With r2SCAN+SOC, we obtain for a (100) slab of tetragonal La2Au2Ga in P4/mbm, no. 127 (3.9 Å film) a calculated electronic band gap of 0.00 eV.
Calculations on a 2D form of hexagonal ordered GaTe0.5Se0.5 in P6_3mc, no. 186 (1 layer) with DFT (LDA) yield an electron band mass of 0.15 mₑ.
With hybrid DFT (HSE06), we obtain for a neutral Mg-site vacancy in tetragonal MgCrPd6 in P4/mmm, no. 123 (32-atom cell) a DOS within ~0.4 eV of EF of 0.540 states/eV per atom, a spin polarisation near the Fermi level of -38.88 %, a total magnetic moment per cell of 4.6 μB and a maximum site-projected spin moment of 3.758 μB.
Calculations on a neutral Hf-site vacancy (site 1 of 2) in monoclinic ScIn2Hf4N7 in C2/m, no. 12 (28-atom cell) with DFT (LDA) yield a DOS within ~0.4 eV of EF of 0.177 states/eV per atom.